Relaxed structures from a DFT study of interstitial H in amorphous In-Y oxide (In:Y = 5:1)

They can include metastable forms and reference structures, such as a clean host or a free molecule. Learned potentials proposed many of the starting structures, and made any amorphous part.

A periodic cell (HIn50O90Y10, charge +1), relaxed in HSE06:
151
Lattice="12.6513 0 0 0 12.6513 0 0 0 12.6513" pbc="T T T"
In 4.206 2.467 0.011
O 11.611 10.226 0.02
O 1.194 12.093 0.024
In 10.941 5.853 0.125
O 9.789 4.007 0.226
O 6.476 8.116 0.246
O 3.101 9.643 0.199
O 8.922 9.349 0.292
O 3.619 4.451 0.409
O 6.083 3.1 0.849
Y 1.016 9.798 0.95
In 7.043 1.14 0.974
In 2.117 5.892 0.951
In 4.519 8.369 1.032
O 5.342 10.769 1.025
O 0.035 5.205 1.136
O 11.806 1.13 1.222
In 8.219 7.317 1.176
O 7.474 5.361 1.397
O 1.21 7.693 1.442
O 3.237 0.989 1.487
In 12.274 3.186 1.493
O 10.659 7.238 1.744
In 10.496 9.393 1.711
O 3.949 6.585 1.93
O 9.938 11.413 1.945
In 1.119 0.381 1.989
In 8.745 3.895 2.33
Y 5.36 4.695 2.32
O 8.582 1.639 2.441
O 1.998 11.161 2.46
O 10.739 3.629 2.815
O 6.058 0.428 2.882
In 10.453 0.55 2.893
In 12.57 6.97 2.873
O 12.167 9.336 2.933
O 0.975 2.555 2.987
O 8.34 8.191 3.047
In 5.67 10.914 3.036
O 4.998 8.85 3.071
In 4.093 1.082 3.389
O 4.074 3.199 3.391
O 1.783 5.818 3.401
O 6.959 3.586 3.615
O 12.451 12.575 3.645
In 2.251 3.938 3.94
O 5.671 6.023 4.147
O 9.064 5.269 4.159
In 6.524 7.991 4.242
Y 3.459 7.215 4.287
O 4.282 11.454 4.443
Y 7.3 1.614 4.466
In 9.668 7.33 4.468
In 11.715 10.646 4.482
In 2.226 11.017 4.501
O 11.585 6.557 4.617
O 2.451 0.687 4.718
O 10.644 1.686 4.73
O 6.823 10.175 4.715
O 9.996 11.809 4.694
In 10.339 3.758 4.875
O 2.239 8.912 4.937
Y 0.323 1.716 4.994
In 7.231 4.988 5.254
O 10.281 9.21 5.408
O 7.861 7.155 5.615
In 8.61 10.618 5.676
O 5.423 1.33 5.758
O 2.039 3.171 5.855
O 8.444 3.155 5.896
O 4.974 8.174 5.864
O 0.583 10.951 5.904
O 12.089 3.751 5.96
In 4.974 10.21 5.978
O 8.008 0.121 6.146
O 3.05 6.143 6.257
In 10.129 0.554 6.405
In 3.43 1.632 6.364
Y 11.853 5.924 6.736
O 12.329 1.108 7.021
In 1.558 9.141 6.965
O 3.186 10.484 7.049
O 12.63 7.865 7.351
In 6.5 0.681 7.515
O 7.073 5.126 7.47
O 8.422 9.519 7.513
In 2.411 4.583 7.554
O 10.023 7.009 7.572
O 5.772 11.238 7.611
O 10.559 11.51 7.62
In 4.185 7.275 7.674
In 7.801 7.332 7.654
Y 10.853 9.155 7.684
O 4.018 3.092 7.75
In 0.449 12.088 7.909
O 2.459 0.46 7.992
In 8.64 3.444 8
O 10.52 4.458 7.972
In 11.954 2.875 8.123
O 9.909 1.669 8.235
O 0.629 5.433 8.36
O 0.309 10.139 8.536
O 5.943 8.064 8.567
In 3.844 11.61 8.633
O 6.906 2.45 8.691
In 5.614 4.163 8.783
O 2.579 8.172 8.767
O 3.984 5.532 8.871
In 7.186 10.407 8.873
O 1.464 3.099 9.044
O 4.966 0.681 9.142
O 7.753 12.413 9.277
In 3.228 2.002 9.447
In 9.991 12.505 9.415
In 9.987 5.9 9.506
Y 0.55 7.267 9.645
O 8.327 7.26 9.688
O 11.142 8.358 9.852
O 12.349 12.335 9.949
O 8.812 4.225 10.092
O 11.689 2.765 10.222
In 6.572 1.062 10.511
O 9.939 10.693 10.535
O 3.767 10.905 10.515
O 4.527 3.295 10.585
In 6.298 7.538 10.624
In 12.175 10.257 10.567
In 0.583 4.147 10.701
O 6.1 5.452 10.734
O 7.179 9.526 10.69
O 11.691 5.74 10.782
In 3.005 9.002 10.753
In 3.912 5.371 11.048
In 9.358 8.639 10.961
In 9.86 2.718 11.189
O 0.991 8.903 11.194
O 1.83 5.766 11.262
O 10.357 0.683 11.412
O 2.782 1.31 11.404
O 4.289 7.497 11.396
In 12.521 0.852 11.698
O 7.846 2.197 11.699
H 2.016 1.822 11.778
Y 7.495 4.399 12.005
O 9.173 6.716 12.043
O 5.373 0.697 12.21
O 0.746 2.708 12.293
In 9.861 11.632 12.535
In 7.004 10.243 12.628
Y 3.548 11.905 12.578
O 7.83 12.123 12.589

A periodic cell (HIn50O90Y10, charge +1), relaxed in r2SCAN:
151
Lattice="12.6513 0 0 0 12.6513 0 0 0 12.6513" pbc="T T T"
O 11.579 10.339 0.024
In 3.989 2.315 0.055
O 6.593 8.062 0.108
O 3.07 9.583 0.128
In 11.016 5.814 0.162
O 9.004 9.181 0.223
O 8.098 12.098 0.17
O 10.078 3.846 0.288
In 10.252 12.081 0.277
In 4.578 8.249 0.721
O 6.013 3.027 0.79
O 4.264 6.15 0.825
O 5.412 10.634 0.864
In 7.036 1.096 1.01
Y 1.045 9.685 1.019
In 8.286 7.232 1.117
O 11.524 0.996 1.244
In 2.157 5.594 1.163
O 3.198 3.747 1.32
In 12.021 3.139 1.394
O 0.022 5.257 1.378
O 7.553 5.266 1.356
O 3.213 0.744 1.526
O 10.637 7.232 1.671
In 10.462 9.375 1.678
In 0.994 0.263 1.929
O 1.6 7.642 1.857
O 10.053 11.335 2.223
H 1.833 2.838 2.279
Y 5.243 4.473 2.262
In 8.763 3.888 2.408
O 8.537 1.652 2.525
O 1.809 11.059 2.541
O 1.034 2.403 2.679
O 4.816 8.67 2.841
O 6.034 0.362 2.873
O 10.747 3.596 2.943
In 12.519 6.982 2.857
O 12.16 9.266 2.869
In 5.593 10.853 2.875
O 8.243 8.082 3.029
In 10.384 0.651 3.091
In 4.002 0.946 3.441
O 2.272 5.64 3.402
O 6.966 3.614 3.601
O 12.447 0.026 3.709
O 4.35 2.98 3.844
O 5.343 5.894 4.093
Y 3.213 7.521 4.077
In 6.352 7.899 4.082
O 9.011 5.307 4.218
O 4.17 11.417 4.253
In 11.624 10.705 4.35
Y 7.122 1.628 4.5
O 11.569 6.542 4.58
O 6.703 10.133 4.575
In 2.068 11.133 4.604
In 9.581 7.364 4.676
O 2.36 0.686 4.818
O 10.694 1.814 4.842
In 3.237 4.457 4.752
O 9.954 11.955 4.761
O 1.974 8.972 4.941
Y 0.388 1.971 4.956
In 10.269 3.845 4.995
In 7.125 4.974 5.25
O 10.196 9.353 5.263
O 7.539 7.104 5.537
In 8.505 10.688 5.545
O 4.749 8.24 5.728
O 5.355 1.183 5.864
O 8.349 3.156 5.946
In 4.917 10.29 5.878
O 0.39 10.957 5.943
O 2.069 3.233 5.981
O 12.055 3.853 6.052
O 7.964 0.151 6.163
O 3.098 5.983 6.245
In 10.115 0.652 6.444
In 3.396 1.626 6.446
Y 11.79 6.02 6.721
O 9.888 7.176 6.922
O 3.074 10.646 6.866
O 12.394 1.26 6.974
In 1.475 9.223 6.986
O 12.574 7.912 7.363
O 8.394 9.595 7.393
O 7.021 5.142 7.491
In 7.831 7.328 7.55
In 6.5 0.688 7.584
In 4.209 7.301 7.609
O 5.688 11.245 7.55
O 10.685 11.641 7.607
Y 10.774 9.261 7.709
O 4.084 3.127 7.826
In 2.398 4.578 7.785
In 0.349 12.138 7.828
O 2.434 0.525 8.028
O 10.422 4.651 8.038
In 11.916 2.98 8.124
In 8.6 3.497 8.057
O 9.879 1.734 8.281
O 0.573 5.423 8.415
O 5.98 8.191 8.464
O 2.557 8.201 8.642
O 0.31 10.145 8.608
In 3.776 11.651 8.562
O 6.886 2.479 8.813
In 7.046 10.296 8.771
In 5.606 4.229 8.867
O 3.984 5.637 8.935
O 4.993 0.659 9.185
O 1.576 3.13 9.188
O 7.703 12.328 9.284
In 9.87 12.403 9.393
In 3.315 2.001 9.545
O 8.333 7.227 9.567
Y 0.448 7.308 9.576
O 10.958 7.838 9.581
In 9.999 5.849 9.774
O 12.626 12.447 9.905
O 10.262 10.368 9.986
O 11.788 2.808 10.188
O 8.848 4.122 10.191
O 3.759 10.863 10.41
In 6.424 7.567 10.544
In 6.607 1.042 10.554
In 2.91 9.016 10.643
O 7.356 9.563 10.638
O 6.163 5.456 10.703
In 12.33 10.503 10.655
O 4.42 3.407 10.815
In 0.679 4.185 10.789
O 11.859 5.716 10.91
In 9.443 8.636 10.867
O 4.399 7.686 11.135
O 10.395 0.554 11.226
In 9.978 2.591 11.187
In 4.03 5.548 11.215
O 0.889 8.857 11.206
O 2.766 1.092 11.331
In 0.607 1.011 11.403
O 1.984 5.668 11.548
O 7.929 2.108 11.783
O 9.241 6.558 11.908
Y 7.468 4.293 12.01
O 5.413 0.611 12.231
O 0.648 2.811 12.418
Y 3.582 11.827 12.473
In 7.213 10.255 12.604
O 1.187 11.963 12.644

A periodic cell (HIn50O90Y10, charge +1), relaxed in HSE06:
151
Lattice="12.6513 0 0 0 12.6513 0 0 0 12.6513" pbc="T T T"
O 11.6 10.383 0.004
In 4.014 2.318 0.077
In 11.041 5.807 0.14
O 6.601 8.066 0.117
O 1.243 11.97 0.052
O 10.132 3.841 0.246
O 9.013 9.187 0.203
O 3.095 9.575 0.15
O 8.098 12.107 0.167
In 10.25 12.112 0.254
In 4.591 8.229 0.74
O 6.01 3.032 0.826
O 4.26 6.144 0.814
O 5.449 10.65 0.895
In 7.033 1.092 1.021
Y 1.065 9.694 1.024
In 2.143 5.594 1.147
In 8.316 7.233 1.092
O 11.501 0.983 1.259
O 3.185 3.744 1.314
O 7.603 5.26 1.315
In 11.985 3.117 1.385
O 0.008 5.213 1.381
O 3.231 0.739 1.551
O 10.663 7.26 1.613
In 10.487 9.405 1.632
O 1.497 7.611 1.747
In 1.003 0.249 1.966
O 10.031 11.344 2.186
H 1.8 2.822 2.281
Y 5.205 4.479 2.287
In 8.723 3.888 2.42
O 8.509 1.649 2.543
O 1.806 11.047 2.573
O 1.008 2.387 2.681
In 12.486 7.001 2.82
O 6.016 0.369 2.899
O 10.692 3.569 2.926
O 4.826 8.667 2.861
O 12.145 9.296 2.862
In 5.579 10.859 2.902
O 8.279 8.057 3.011
In 10.362 0.632 3.085
O 2.354 5.68 3.376
In 4 0.96 3.458
O 6.942 3.628 3.612
O 12.43 0.019 3.71
O 4.31 3 3.856
O 5.426 5.955 4.05
In 6.408 7.914 4.049
O 9.018 5.309 4.235
Y 3.312 7.483 4.19
O 4.181 11.402 4.295
In 11.626 10.705 4.361
Y 7.103 1.644 4.511
O 11.581 6.574 4.562
O 6.705 10.127 4.578
In 2.091 11.107 4.617
In 3.12 4.409 4.743
In 9.592 7.371 4.683
O 2.369 0.68 4.824
O 10.69 1.787 4.84
O 9.941 11.938 4.753
Y 0.366 1.921 4.973
In 10.243 3.811 4.976
O 2.042 8.958 4.977
In 7.128 5.007 5.237
O 10.196 9.362 5.271
O 7.561 7.133 5.539
In 8.501 10.678 5.543
O 4.788 8.228 5.791
O 5.344 1.205 5.882
O 8.339 3.159 5.933
In 4.916 10.271 5.909
O 0.408 10.963 5.93
O 2.029 3.203 6.006
O 12.011 3.849 6.04
O 7.945 0.147 6.156
O 3.14 5.942 6.232
In 10.081 0.638 6.431
In 3.384 1.619 6.468
Y 11.777 6.027 6.703
O 9.894 7.198 6.917
O 3.085 10.633 6.911
O 12.391 1.261 6.989
In 1.473 9.229 6.996
O 12.571 7.915 7.355
O 8.39 9.612 7.397
O 7.012 5.145 7.471
In 7.837 7.335 7.549
In 6.49 0.686 7.585
In 4.209 7.299 7.642
O 5.685 11.24 7.569
O 10.678 11.664 7.617
Y 10.771 9.255 7.703
O 4.081 3.127 7.83
In 2.402 4.571 7.802
In 0.337 12.149 7.846
O 2.445 0.528 8.047
In 8.576 3.514 8.041
O 10.379 4.683 8.018
In 11.828 2.989 8.079
O 9.85 1.746 8.238
O 0.577 5.433 8.358
O 5.989 8.182 8.479
O 0.275 10.161 8.575
In 3.776 11.658 8.586
O 2.554 8.197 8.651
O 6.877 2.484 8.798
In 7.047 10.293 8.775
In 5.606 4.236 8.852
O 3.989 5.632 8.934
O 5.002 0.659 9.194
O 1.646 3.167 9.248
O 7.689 12.332 9.285
In 9.835 12.4 9.383
Y 0.441 7.294 9.55
In 3.348 2.018 9.568
O 8.333 7.23 9.561
O 10.96 7.841 9.574
In 9.997 5.848 9.78
O 0.032 12.422 9.947
O 10.248 10.369 9.98
O 11.751 2.874 10.114
O 8.832 4.131 10.186
O 3.73 10.868 10.427
In 6.423 7.57 10.548
In 6.609 1.053 10.556
O 7.343 9.568 10.642
In 12.309 10.476 10.626
O 6.161 5.468 10.694
In 2.916 9.013 10.659
O 4.474 3.404 10.834
In 0.662 4.159 10.795
In 9.437 8.631 10.85
O 11.877 5.723 10.889
O 4.399 7.681 11.137
O 10.359 0.57 11.189
In 9.983 2.61 11.163
In 4.034 5.542 11.216
O 0.897 8.863 11.165
In 0.693 0.957 11.436
O 2.817 1.097 11.354
O 1.998 5.612 11.559
O 7.92 2.117 11.779
O 9.285 6.586 11.889
Y 7.432 4.272 11.996
O 5.432 0.618 12.241
O 0.582 2.763 12.387
Y 3.617 11.826 12.497
In 7.228 10.26 12.609

A periodic cell (HIn50O90Y10, charge +1), relaxed in r2SCAN:
151
Lattice="12.6513 0 0 0 12.6513 0 0 0 12.6513" pbc="T T T"
In 7.21 10.346 0.022
O 11.588 10.404 0.018
O 10.088 3.825 0.106
In 10.994 5.8 0.089
O 1.248 12.08 0.108
O 8.117 12.2 0.079
O 3.097 9.663 0.198
O 6.538 8.083 0.262
O 8.976 9.208 0.262
In 10.271 12.153 0.262
O 3.606 4.395 0.445
O 6.064 3.061 0.837
In 7.058 1.153 0.982
In 2.098 5.89 0.977
In 4.57 8.392 0.991
Y 1.024 9.851 0.994
O 5.434 10.709 0.966
O 0.019 5.195 1.237
In 8.294 7.262 1.158
O 11.518 0.998 1.307
In 11.974 3.131 1.435
O 7.5 5.3 1.387
O 1.178 7.722 1.353
O 3.275 1.008 1.54
O 10.607 7.25 1.636
In 10.493 9.424 1.661
O 3.952 6.595 1.885
In 1.054 0.427 2.01
Y 5.299 4.708 2.237
O 9.909 11.353 2.169
O 8.521 1.643 2.55
H 3.127 2.956 2.493
In 8.602 3.887 2.495
O 1.958 11.201 2.508
In 12.517 7.027 2.794
O 6.056 0.387 2.86
O 0.827 2.495 2.927
O 10.585 3.627 2.872
O 12.155 9.343 2.916
O 8.296 8.186 3.034
In 5.711 10.89 2.995
In 10.363 0.57 3.116
O 4.94 8.859 3.073
O 3.647 3.241 3.267
O 1.744 5.954 3.38
In 4.08 0.909 3.492
O 6.746 3.571 3.65
O 12.401 12.549 3.7
O 5.602 6.024 4.119
In 1.632 4.115 4.156
O 8.977 5.279 4.245
In 6.484 7.992 4.212
Y 3.433 7.223 4.272
O 4.239 11.445 4.351
Y 7.241 1.588 4.501
O 11.519 6.723 4.544
In 9.582 7.383 4.515
In 11.621 10.626 4.497
In 2.148 11.016 4.544
O 6.795 10.181 4.716
O 2.383 0.643 4.757
O 9.961 11.885 4.833
O 10.646 1.762 4.887
O 2.176 8.904 4.944
Y 0.307 1.648 5.003
In 10.348 3.824 4.988
O 12.433 4.048 5.277
In 7.122 4.983 5.29
O 10.229 9.243 5.497
O 5.314 1.271 5.646
O 7.777 7.198 5.634
In 8.556 10.649 5.745
O 8.277 3.108 5.872
O 4.945 8.172 5.878
In 4.903 10.217 5.919
O 0.499 10.961 5.935
O 2.037 3.14 5.97
O 7.958 0.133 6.207
O 3.001 6.17 6.284
In 3.389 1.619 6.404
In 10.085 0.669 6.554
Y 11.871 5.978 6.573
In 1.487 9.131 6.983
O 3.099 10.502 6.989
O 12.325 1.297 7.093
O 10.612 4.117 7.258
O 12.598 7.813 7.422
In 6.439 0.668 7.526
O 7.056 5.173 7.489
O 9.977 6.859 7.545
O 5.673 11.244 7.545
In 2.512 4.585 7.597
O 8.385 9.543 7.57
O 10.675 11.615 7.64
O 4.118 3.093 7.749
In 4.177 7.322 7.696
In 7.784 7.324 7.67
In 8.678 3.424 7.939
Y 10.797 9.198 7.855
In 0.326 12.103 7.863
O 2.428 0.489 7.971
In 12.296 3.105 8.148
O 0.507 5.228 8.222
O 9.706 1.598 8.436
O 0.212 10.089 8.53
O 5.913 8.19 8.642
In 3.745 11.604 8.618
O 6.91 2.455 8.691
In 5.66 4.183 8.818
O 2.546 8.161 8.778
O 4.03 5.575 8.91
In 6.926 10.259 8.866
O 4.974 0.641 9.119
O 1.687 3.221 9.208
O 7.595 12.277 9.323
In 9.723 12.347 9.431
In 3.324 1.968 9.48
In 10.041 6.043 9.569
Y 0.533 7.197 9.656
O 8.277 7.301 9.699
O 9.049 4.236 9.917
O 11.072 7.968 9.851
O 10.201 10.389 10.027
O 0.236 12.309 9.955
O 11.92 2.725 10.147
In 6.586 1.13 10.489
O 3.843 10.82 10.476
O 4.611 3.273 10.622
In 12.291 10.409 10.607
In 6.344 7.558 10.728
O 6.184 5.435 10.765
O 11.813 5.625 10.789
In 2.98 8.959 10.773
O 7.26 9.574 10.753
In 0.696 4.127 10.906
In 9.374 8.679 10.932
In 10.03 2.579 10.984
In 3.987 5.351 11.109
O 10.525 0.545 11.177
O 0.934 8.879 11.176
O 2.82 1.137 11.327
O 1.905 5.812 11.292
In 0.636 0.983 11.424
O 4.315 7.491 11.44
O 7.971 2.225 11.616
Y 7.72 4.418 11.948
O 9.14 6.48 11.97
O 5.46 0.64 12.202
O 0.689 2.755 12.496
Y 3.606 11.895 12.528
In 4.141 2.382 12.61

A periodic cell (HIn50O90Y10, charge +1), relaxed in HSE06:
151
Lattice="12.6513 0 0 0 12.6513 0 0 0 12.6513" pbc="T T T"
In 7.222 10.349 0.025
O 11.61 10.427 0.004
O 10.141 3.827 0.075
In 11.015 5.801 0.086
O 1.28 12.081 0.129
O 8.116 12.203 0.123
O 8.982 9.201 0.247
O 3.12 9.66 0.212
O 6.543 8.079 0.257
In 10.273 12.173 0.256
O 3.605 4.394 0.436
O 6.033 3.024 0.888
In 7.036 1.139 1.011
In 2.095 5.891 0.971
In 4.581 8.374 0.998
Y 1.048 9.849 0.996
O 5.464 10.721 0.983
In 8.297 7.253 1.148
O 0.026 5.183 1.242
O 11.504 0.994 1.319
O 1.167 7.718 1.35
In 11.954 3.123 1.424
O 7.513 5.277 1.378
O 3.273 0.995 1.534
O 10.627 7.264 1.61
In 10.528 9.431 1.616
O 3.944 6.585 1.877
In 1.038 0.41 2.024
O 9.937 11.345 2.148
Y 5.292 4.699 2.245
H 3.128 2.948 2.484
In 8.57 3.879 2.529
O 1.925 11.19 2.533
O 8.494 1.629 2.581
In 12.517 7.033 2.795
O 6.026 0.376 2.891
O 0.815 2.484 2.915
O 10.551 3.609 2.855
O 12.148 9.347 2.912
O 8.273 8.127 3.034
In 5.693 10.875 3.013
In 10.346 0.557 3.118
O 4.951 8.845 3.069
O 3.636 3.236 3.259
O 1.74 5.959 3.403
In 4.054 0.894 3.479
O 6.733 3.579 3.668
O 12.387 12.552 3.704
In 1.615 4.107 4.136
O 5.604 6.02 4.129
In 6.476 7.98 4.226
O 8.981 5.265 4.271
Y 3.433 7.214 4.304
O 4.226 11.422 4.367
Y 7.206 1.593 4.522
O 11.507 6.734 4.539
In 9.571 7.38 4.512
In 11.617 10.624 4.493
In 2.145 10.997 4.555
O 6.789 10.171 4.72
O 2.389 0.645 4.757
O 9.953 11.867 4.826
O 10.651 1.748 4.885
Y 0.304 1.643 4.993
In 10.353 3.806 4.977
O 2.188 8.898 4.976
O 12.428 4.05 5.253
In 7.127 4.985 5.3
O 10.222 9.243 5.494
O 7.782 7.202 5.646
O 5.308 1.265 5.69
In 8.55 10.637 5.735
O 8.262 3.098 5.872
O 4.944 8.18 5.89
In 4.897 10.216 5.941
O 0.498 10.959 5.927
O 2.044 3.152 5.95
O 7.946 0.119 6.2
O 3.031 6.173 6.304
In 3.381 1.63 6.405
In 10.07 0.656 6.533
Y 11.86 5.986 6.567
In 1.488 9.14 7
O 3.106 10.497 7.023
O 12.348 1.304 7.082
O 10.61 4.114 7.216
O 12.597 7.818 7.43
In 6.445 0.665 7.537
O 7.054 5.174 7.486
In 2.518 4.588 7.59
O 9.984 6.859 7.574
O 8.392 9.549 7.57
O 5.676 11.233 7.565
O 10.684 11.632 7.64
O 4.11 3.103 7.75
In 4.183 7.323 7.711
In 7.796 7.317 7.68
In 8.686 3.421 7.928
Y 10.801 9.203 7.852
In 0.316 12.119 7.87
O 2.443 0.497 7.977
In 12.297 3.119 8.113
O 0.512 5.221 8.182
O 9.687 1.586 8.39
O 0.206 10.112 8.519
O 5.931 8.176 8.642
In 3.755 11.621 8.627
O 6.911 2.463 8.685
In 5.661 4.183 8.812
O 2.55 8.157 8.785
O 4.043 5.573 8.912
In 6.947 10.262 8.865
O 4.984 0.652 9.124
O 1.691 3.227 9.207
O 7.597 12.284 9.331
In 9.72 12.361 9.415
In 3.334 1.985 9.476
In 10.045 6.062 9.59
Y 0.534 7.202 9.652
O 8.285 7.319 9.713
O 9.064 4.252 9.895
O 11.075 7.991 9.861
O 10.202 10.405 10.02
O 0.221 12.318 9.971
O 11.886 2.776 10.089
In 6.598 1.152 10.489
O 3.802 10.833 10.479
O 4.614 3.281 10.621
In 12.289 10.407 10.594
In 6.343 7.559 10.728
O 6.189 5.441 10.777
O 11.825 5.652 10.785
In 2.985 8.964 10.778
O 7.247 9.586 10.755
In 0.679 4.121 10.882
In 9.371 8.706 10.916
In 10.039 2.594 10.977
In 3.989 5.35 11.106
O 10.467 0.559 11.166
O 0.944 8.889 11.154
O 2.848 1.146 11.325
O 1.905 5.787 11.292
In 0.701 0.959 11.434
O 4.316 7.494 11.428
O 7.967 2.263 11.605
Y 7.754 4.445 11.927
O 9.15 6.458 11.981
O 5.474 0.644 12.193
O 0.637 2.74 12.454
Y 3.633 11.897 12.525
In 4.158 2.386 12.611

A periodic cell (HIn50O90Y10, charge -1), relaxed in r2SCAN:
151
Lattice="12.6513 0 0 0 12.6513 0 0 0 12.6513" pbc="T T T"
In 4.061 2.373 0.038
In 7.197 10.309 0.015
O 11.545 10.355 0.018
O 1.185 12.025 0.043
In 10.917 5.778 0.071
O 9.931 3.834 0.209
O 3.077 9.644 0.196
O 8.114 12.147 0.16
O 6.526 8.081 0.273
O 8.97 9.202 0.264
In 10.269 12.107 0.264
O 3.572 4.406 0.413
O 6.067 3.082 0.786
O 5.409 10.71 0.925
In 7.06 1.157 0.957
In 2.069 5.875 0.993
In 4.549 8.364 0.997
Y 0.977 9.805 0.977
O 12.632 5.183 1.126
In 8.271 7.251 1.196
O 11.559 1.025 1.28
O 1.122 7.696 1.331
O 3.188 0.824 1.421
O 7.498 5.299 1.407
In 12.108 3.149 1.469
O 10.597 7.194 1.656
In 10.435 9.372 1.715
O 3.927 6.581 1.911
In 1.034 0.377 1.985
O 9.995 11.357 2.194
Y 5.299 4.624 2.329
In 8.713 3.89 2.398
O 8.555 1.67 2.513
O 1.86 11.141 2.523
O 6.098 0.375 2.848
In 12.493 6.927 2.798
O 0.942 2.54 2.926
O 10.703 3.673 2.889
O 12.115 9.291 2.933
O 8.406 8.27 3.036
O 4.978 8.88 3.046
In 5.727 10.905 2.955
In 10.384 0.601 3.095
O 4.071 2.912 3.095
In 4.038 0.876 3.35
O 1.621 5.827 3.298
O 6.893 3.593 3.662
O 12.411 12.622 3.713
In 2.378 3.943 3.851
O 5.778 6.104 4.04
O 9.017 5.332 4.191
In 6.538 8.051 4.184
Y 3.429 7.119 4.273
O 4.242 11.456 4.306
H 3.802 4.965 4.362
Y 7.224 1.618 4.489
In 11.633 10.667 4.45
O 11.532 6.607 4.592
In 9.638 7.415 4.587
In 2.151 11.014 4.552
O 2.381 0.642 4.742
O 6.812 10.221 4.702
O 10.627 1.794 4.836
O 9.97 11.913 4.814
O 2.201 8.885 4.915
Y 0.325 1.812 4.991
In 10.311 3.86 4.953
In 7.19 5.041 5.269
O 10.248 9.296 5.482
O 7.795 7.237 5.623
O 5.381 1.285 5.745
O 2.041 3.186 5.829
In 8.573 10.691 5.751
O 8.398 3.19 5.926
O 12.143 3.855 5.907
O 4.973 8.163 5.869
In 4.907 10.209 5.878
O 0.489 10.921 5.922
O 7.981 0.166 6.199
In 3.402 1.644 6.341
O 2.907 6.319 6.376
In 10.117 0.683 6.514
Y 11.827 6.003 6.681
In 1.5 9.101 6.946
O 3.097 10.507 6.935
O 12.306 1.251 7.061
O 9.946 7.038 7.42
O 12.592 7.855 7.427
In 6.447 0.657 7.531
In 2.447 4.619 7.538
O 7.028 5.197 7.478
O 5.666 11.232 7.529
O 8.354 9.584 7.562
O 10.623 11.609 7.625
O 4.051 3.128 7.719
In 4.172 7.358 7.722
In 7.778 7.372 7.655
Y 10.789 9.215 7.848
In 0.331 12.097 7.832
O 2.425 0.491 7.923
O 10.513 4.476 7.915
In 8.639 3.445 8.031
In 12.172 3.102 8.112
O 0.555 5.332 8.311
O 9.731 1.629 8.387
O 0.236 10.113 8.538
In 3.733 11.606 8.572
O 6.864 2.469 8.692
O 5.91 8.207 8.657
In 5.611 4.201 8.794
O 2.543 8.207 8.798
O 3.997 5.583 8.905
In 6.914 10.279 8.88
O 4.94 0.647 9.1
O 1.597 3.181 9.121
O 7.577 12.306 9.334
In 3.274 1.983 9.447
In 9.724 12.362 9.418
In 10.03 5.937 9.477
Y 0.522 7.209 9.67
O 8.283 7.24 9.671
O 11.047 7.917 9.805
O 0.122 12.358 9.924
O 10.186 10.374 10.032
O 8.896 4.205 10.08
O 11.863 2.709 10.168
O 3.85 10.802 10.424
In 6.498 1.17 10.488
O 4.584 3.246 10.611
In 12.281 10.44 10.61
In 6.354 7.535 10.729
O 7.276 9.542 10.743
In 0.657 4.143 10.832
O 6.13 5.433 10.754
O 11.749 5.603 10.797
In 2.969 8.954 10.778
In 9.393 8.608 10.938
In 9.985 2.599 11.065
In 3.951 5.344 11.104
O 10.44 0.549 11.2
O 0.916 8.908 11.191
O 2.786 1.126 11.283
O 1.874 5.821 11.259
In 0.613 0.994 11.405
O 4.312 7.49 11.442
O 7.922 2.154 11.659
Y 7.595 4.37 11.988
O 9.088 6.536 11.992
O 5.417 0.646 12.215
O 0.72 2.778 12.451
Y 3.581 11.866 12.466
